1. gas-phase negative ion formation via e⁻ + IrO3 → IrO2⁻ + O: B2GP-PLYP-D3(BJ)//ωB97X-D3(BJ) (remark: not checked against measurements; spin-contaminated) thermochemical threshold energy at 0 K 0.18 eV
2. CN adsorbate on a Ni/Si-terminated NiSi(010) slab (bulk axes b < a < c): rev-vdW-DF2 (remark: this method missed its lab check) formation energy (against CH4(g), NH3(g) and H2(g)) 2.06 eV
3. non-crystalline HfO2 with 6.7 surface OH groups per square nanometer, reaction O-[C3H9Si]* + Hf(MeCp)2Me(OMe) → O-Hf(MeCp)2(OMe)* + [C3H9Si]Me (Hf(MeCp)2Me(OMe) = methoxo(methyl)bis(methylcyclopentadienyl)hafnium) at a full inhibitor layer of (dimethylamino)trimethylsilane (bound by SiMe3(NMe2) + H* → SiC3H9* + C2H7N; 2.5 per nm²), less one molecule per cell,, 1.19 nm² surface unit cell: optB88-vdW//r2SCAN+rVV10 (remark: not checked against measurements; an unconfirmed saddle; one patch of a glass that a learned potential made) transition-state energy (relative to the separated reactants) 1.70 eV, activation barrier (from the adsorbed state) 3.12 eV
4. SiO2 on biaxially strained Si0.75Ge0.25(001) (in-plane lattice constant of Si), Si dangling bond (backed by two Si and one Ge, a model of the Pb1 centre) near the interface, 1.0 Å into the Si0.75Ge0.25 from interface 1, total charge 0, reaction: Si• + H2 → Si-H + H: LC-ωPBE (remark: one path at one site in one model; the same calculation in HSE06 missed its lab check) energy of the initial state relative to the neutral dangling bond alone and H2 in the gas 0.13 eV, energy of the transition state relative to the neutral dangling bond alone and H2 in the gas 1.32 eV, energy of the final state relative to the neutral dangling bond alone and H2 in the gas 1.12 eV, reaction energy from separated reactants to separated products 1.09 eV
5. diamond-cubic germanium, single vacancy (V_Ge), at the measured lattice, charge -1, spin 1/2, about Cs symmetry, nucleus: Ge with 4 Ge at 2.45 to 2.49 Å, 2.49 Å from the atom with the most spin: PBEsol on HSE06 geometries (remark: probably depends on the cell's size; sensitive to the k-mesh; the isotropic part lacks core polarization) isotropic ⁷³Ge hyperfine coupling a -5.26 MHz, axial ⁷³Ge hyperfine coupling b (A∥ = a + 2b) -0.76 MHz
6. clean molybdenum (110) surface, reaction [C2H5S]* + MoCl5 → Cl* + [C2H5S]MoCl4 at a full inhibitor layer of ethanethiol (bound by EtSH → C2H5S* + ½ H2; 5.9 per nm²), 1.54 nm² surface unit cell: rev-vdW-DF2//r2SCAN+rVV10 (remark: not checked against measurements; from a constrained structure, not a true saddle; the products lie above the transition state; the top may be a constrained point on the way into the layer) transition-state energy (relative to the separated reactants) -0.51 eV
7. (0001)-oriented beta-Si3N4 with 6.0 OH plus 6.0 NH per nm² of surface, recoil ejection of OH from the surface, kick along the outward normal to the group OH as a whole, which has 1 O-Si bond to the surface and whose O is outermost, 1.50 nm² cell at 0 K: r2SCAN length of its O-Si bond to the surface (before the kick) 1.63 Å, O-H bond length within the group (before the kick) 0.97 Å, total Bader charge of the group (before the kick) -0.82 e, Bader charge of the kicked O (before the kick) -1.50 e, mean Bader charge of the Si bonded to it (before the kick) 3.11 e
8. zinc blende indium arsenide [#216], interstitial lithium (Li_i), q = +1, defect density 1×10²⁰ cm⁻³, RTA at 300 K, without phonon-carrier scattering: PBEsol (partly with r2SCAN force constants) + T-matrix and Boltzmann transport (remark: the same calculation in r2SCAN missed its lab check on dopants that give free carriers; the defect's scattering is probably a little low; the host's gap nearly or wholly closes in this functional) phonon frequency (below which 50% of the heat is carried) 0.95 THz, phonon mean free path (below which 50% of the heat is carried) 370 nm
9. Cu(acac)2 adsorbed on Al-terminated θ-CuAl2(001) precovered with 1.6 CH3CH(CH2)CH3 per nm², 1.83 nm² cell, acac: acetylacetonate: r2SCAN+rVV10//rev-vdW-DF2 (remark: the same calculation in rev-vdW-DF2 missed its lab check on clean surfaces; a bond is so stretched that an adsorbate may be little more than its pieces; the layer rearranges into a lower form than its reference; a pose with a barely broken bond is lower; an adsorbed state may be short-lived; it may split as it lands; it binds differently on the clean surface) change in adsorption energy from the clean surface (positive if weaker) -0.13 eV
10. perovskite phase of SrTiO3, (111) film clamped to the lattice of SrNbO3, space group Cc, pseudocubic axes a ≤ b ≤ c, single domain at 0 K and fixed strain: PBEsol (remark: the same calculation in r2SCAN+rVV10 missed its lab check; the cell is polar, so this may be a frozen ferroelectric's response; omits the quantum motion that keeps real SrTiO3 non-polar) lowest principal static permittivity 50.5, middle principal static permittivity 60.9, highest principal static permittivity 145
11. amorphous InGaZnO4, Zn atom (bonded to 4 O; 3.39 Å from the defect) at an O vacancy holding one H (charge +1; as H on metal; the missing O was bonded to 1 In, 1 Ga and 2 Zn; nearest metals Ga at 2.0 Å, Zn at 2.2 Å, Zn at 2.4 Å, In at 3.0 Å and Ga at 3.1 Å): LAK on r2SCAN geometries (remark: such values missed their lab check; a learned potential made the glass; the sign means little, as η is near 1) quadrupole coupling C_Q of ⁶⁷Zn 28.1 MHz
12. SnO2 (rutile, P4₂/mnm, clean (110) surface), ligand transfer O* + Hacac → O-H* + acac*, which hands acac to a top Sn atom (originally bonded to 5 O), surface unit cell of 1.29 nm²: r2SCAN+rVV10 (remark: not checked against measurements; a higher saddle may lie on the way; no saddle was found; sensitive to the slab's thickness; the barrier from the intact adsorbed state is unknown) activation barrier (from the start of the path) 0.00 eV
13. F⁻-induced Si–O bond scission in the SiO2 model cluster Si(OSiH3)(OH)F-OSiH3 in water, microsolvated by 3 extra waters, 1 mol/L etchant, associative route: r2SCAN-D4/SMD//B3LYP-D4 (remark: this method missed its lab check; the change with temperature is unreliable) log10 of the Eyring rate per bond in s⁻¹ (80 °C, 1 mol/L of etchant) 2.8
14. reaction Ru(CH2CHCHCH2)(PhEt)(g) + H2(g) → Ru(s) + PhEt(g) + 2 C2H4(g), PhEt: ethylbenzene: CCSD(T) with measured sublimation enthalpies reaction enthalpy at 298 K -0.64 eV
15. oxidative addition reaction CuI + SiH2Cl2 → CuH(SiHCl2)I in the gas phase: ωB97X-D3(BJ) Hirshfeld charge on the Cu in the first reactant 0.36 e, Si-H distance (reacting bond in the second reactant) 1.47 Å, Si-H Mayer bond order (reacting bond in the second reactant) 0.94, Hirshfeld charge on the Si in the second reactant 0.35 e
16. reaction IrO(OH)2(g) → Ir(OH)2(g) + O(g): CCSD(T)//ωB97X-D3(BJ) (remark: not checked against measurements; includes a large, rough spin-orbit shift; a ground state's spin is unsure) bond dissociation energy at 0 K 4.80 eV
17. clean (100) surface of TiN, tetrakis(dimethylamido)molybdenum adsorbed on a full inhibitor layer of acetylacetone (enol) (bound by Hacac → C5H7O2* + ½ H2; 3.4 per nm²), in-plane cell area 1.78 nm², pressure of the gas 10 Pa: transition-state theory on rev-vdW-DF2//r2SCAN+rVV10 (remark: not checked against measurements; its electronic state is in doubt; with estimated vibrations) log10 of the equilibrium fractional coverage by the intact molecule, ignoring reactions (250 °C) -10.9
18. (10-10) surface of AlN with one NH2 group bonded to each outermost aluminum and one hydrogen atom to each outermost nitrogen, band of the antisymmetric N-H stretch of weakly hydrogen-bonded NH2 bonded to Al and Hf (one mode per cell) at the reacting site after the step N-H* + Hf(NEtMe)4 → N-Hf(NEtMe)3* + HNEtMe, 0.9 nm² supercell: rev-vdW-DF2 (remark: not checked against measurements; the product may have lower forms) infrared intensity (per cell, field normal to the surface) 1.1 km/mol
19. tausonite (strontium titanate), antimony at the strontium position (Sb_Sr): HSE06 (remark: this charge state isn't settled) distance from the Sb atom to its nearest neighbour, O (charge +3) 2.03 Å, displacement of the Sb atom from the lattice site (charge +3) 0.67 Å, distance from the Sb atom to its nearest neighbour, O (charge +1) 2.09 Å, displacement of the Sb atom from the lattice site (charge +1) 0.70 Å
20. YAl3N4 [Cm], P on Al's site, an ordered alloy, on the 2a site with 4 N neighbours at a mean 1.96 Å: DD-RSH-CAM (remark: this charge state isn't settled) distance from the P atom to its nearest neighbour, N (charge -3) 1.76 Å, displacement of the P atom from the lattice site (charge -3) 0.80 Å, distance from the P atom to its nearest neighbour, N (charge -4) 1.84 Å, displacement of the P atom from the lattice site (charge -4) 0.91 Å
21. gaseous In(NMe3), name: (trimethylamine)indium: binary-encounter-Bethe (BEB) theory on Hartree-Fock orbitals with an ωB97M-V threshold (remark: not checked against measurements) electron-impact ionization rate coefficient (Maxwellian electrons, kT = 2 eV) 5e-15 m³/s, electron-impact ionization rate coefficient (Maxwellian electrons, kT = 3 eV) 1.6e-14 m³/s, electron-impact ionization rate coefficient (Maxwellian electrons, kT = 5 eV) 4.8e-14 m³/s, electron-impact ionization rate coefficient (Maxwellian electrons, kT = 10 eV) 1.5e-13 m³/s
22. isolated slab with 6 metal-atom layers built from bulk P42/nmc Hf0.5Zr0.5O2 in the (110) orientation, uncapped, strained -3% along both in-plane axes, Hf and Zr each occupying every other cation plane, face indexed on a 3.6 × 3.6 × 5.2 Å lattice: r2SCAN+rVV10 (remark: not checked against measurements; it may have no barrier to the lower form; only metastable) surface stress along the cell's 4.91 Å edge (positive if tensile) 5.56 N/m, surface stress perpendicular to the cell's 4.91 Å edge (positive if tensile) 6.53 N/m, magnitude of the shear surface stress along the cell's 4.91 Å edge 0.04 N/m
23. a-HfAl2O5, reaction Al-O + HF → Al-F + H-O of one molecule with one Al-O bond, one bond chosen as representative, 1.74 Å long, coordination 4 O at the attacked Al and 3 Al at the leaving O, angles to the bond at that O 111° and 133°: r2SCAN+rVV10 (remark: a learned potential made the glass; other bonds change too; the molecule splits at another bond first; the attacked bond doesn't fully break) zero-point correction to the reaction energy (from the free gas and the empty glass) 0.14 eV
24. clean amorphous Al2O3 surface, surface Al atom (bonded to 3 O, and to S of the adsorbate; level with the adsorbate-free surface's top heavy atom) beside reacted H2S (split into SH (on Al) and H (on O)), adsorbed at an areal density of 0.90/nm²: r2SCAN+rVV10 (remark: one small patch, and a learned potential made the glass; other products may be lower) shortest bond length Al-O 1.71 Å, longest bond length Al-O 1.83 Å, bond length Al-S (to the adsorbate) 2.21 Å
25. adsorbed cyclic C(CH2CH3)CH2CH2CHCH on the CoSi2(110) surface exposing both Co and Si: RPBE//rev-vdW-DF2 (remark: the same calculation in rev-vdW-DF2 missed its lab check) formation energy (against CH4(g) and H2(g)) 7.53 eV
26. the gas-phase dissociative electron attachment e⁻ + Zn(CF3)2 → Zn(CF3)⁻ + CF3: ωB97M-V//ωB97X-D3(BJ) (remark: not checked against measurements) thermochemical threshold energy at 0 K 1.32 eV
27. reaction Ir(EtCp)(CO)2* + H* → Ir(CO)2* + EtCpH* on Ir(111), EtCpH: 1-ethylcyclopentadiene: r2SCAN+rVV10//rev-vdW-DF2 (remark: this method puts whole depositions too far uphill) reaction energy (each species adsorbed separately) 0.25 eV
28. α-quartz SiO2 [P3221], N on O's site, charge +1, C1 symmetry, local vibrational mode: the only one, an asymmetric Si-N-Si stretch, in a phonon gap: RPBE at r2SCAN's lattice (remark: its lab check passed, but had no case like this; may lie within the host's longitudinal optical band) harmonic wavenumber 920 cm-1
29. an isolated pair of neutral Sc and Xe atoms, lowest electronic state found, spin-unrestricted: scalar-relativistic LDA (remark: unlike r2SCAN's) net number of unpaired spins (1 Å apart) 1, net number of unpaired spins (1.2 Å apart) 3
30. breakup of a free Y(SH) molecule into atomic yttrium and SH⁻ on electron capture: ωB97M-V//ωB97X-D3(BJ) (remark: not checked against measurements; an atom's spin-orbit lowering may be too small) thermochemical threshold energy at 0 K 1.58 eV
31. gas-phase reaction CH3CH2OH + SiH(OSiH3)3 → H2 + Si(OSiH3)3(OCH2CH3), second reactant: a molecular model of a hydride; surface modeled: silica: ωB97X-D3(BJ) H-H distance (new bond in the first product) 0.76 Å, H-H Mayer bond order (new bond in the first product) 1.00, Si-O distance (new bond in the second product) 1.63 Å, Si-O Mayer bond order (new bond in the second product) 1.22, Hirshfeld charge on the Si at the reaction site in the second product 0.60 e
32. wurtzite AlN with Yb on 33.3% of the cation sites, stress-free, one quasi-random Al32Yb16N48 cell: PBEsol (remark: the same calculation in r2SCAN+rVV10 missed its lab check) optical permittivity perpendicular to c 5.47, optical permittivity along c 5.67